We ran RPA@PBEsol on r2SCAN+rVV10 geometries on a bilayer of MoSSe (S-Mo-Se from the bottom) on MoSe2 midway between AbA BaB and AbA CbC stacking (stacking sequence read from the bottom up, capital letters denote anions, lattice-matched by strain) (remark: not checked against measurements; sensitive to the layer spacing, which this method didn't relax) and found that its energy relative to AbA BaB stacking is 20.40 meV per unit cell.

When the (Hᵢ + Hᵢ) complex in α-Al₂O₃ (q = 0, point group Ci) is calculated with PBEsol at r2SCAN's lattice, the bond length H-H (at the defect) is 0.739 Å.

We ran r2SCAN+rVV10//rev-vdW-DF2 on the reaction CH₂* + O* → CH* + OH* on the Cu(111) surface (remark: not checked against measurements) and found that its reaction energy (each species adsorbed separately) is -0.14 eV.

We ran LC-ωPBE-D3(BJ)/SMD//B3LYP-D4 with no outer waters on the aqueous conversion of [Co(HPO4)(H2O)5] (octahedral, quartet, ligand bound by 1 phosphoryl O, protonated at phosphoryl O) to [Co(HPO4)(H2O)4] (square pyramidal, quartet, ligand bound by 1 phosphoryl O, protonated at phosphoryl O) (balanced by liquid water; ligand, in any protonation state: phosphate) (remark: not checked against measurements; a structure keeps a stray imaginary mode) and found that its standard Gibbs energy change at 25 °C is 12.7 kJ/mol.